DFT results

PET-OMAD-S (machine-learned potential) gives hexagonal zirconium aluminum boride Zr₄AlB₇ (space group #187) (remark: doubtful: the cell and its end members may not have kept one structure) an energy of mixing from ZrB2 and ZrAl2 in the P6/mmm structure of 153.5 meV/atom.
PET-OMAD-S (machine-learned potential) gives Zr4Al5B3 (space group P-6m2) (remark: doubtful: the cell and its end members may not have kept one structure) an energy of mixing from ZrB2 and ZrAl2 in the P6/mmm structure of 294.2 meV/atom.